crystal & space group & case & functional & work function [eV] \\
\hline
Ag3 Zr2(100) surface & P4/nmm, no. 129 & 7.0 Å film & PBEsol & 3.74 \\
ordered Hf$_{0.8}$Zr$_{0.2}$S$_{0.2}$Te$_{1.8}$ & Cm, no. 8 & 2D form, 1 layer & r²SCAN+D3(BJ) & 4.85 \\